crystal	space group	case	method	density of electronic states g(E) within roughly 0.4 eV on either side of the Fermi level [states/eV per atom]
TiGeS2Se2	-	sheet	LDA	0.251
orthorhombic SrPdPt	Imma	-	WC	0.526
SrCuP	P63/mmc	neutral P vacancy, 24-atom cell	SCAN	0.225
monoclinic ordered Hf0.6Zr0.4N	C2/m	C on the N site (site 2 of 3), sublattice concentration 1/15	r2SCAN	0.287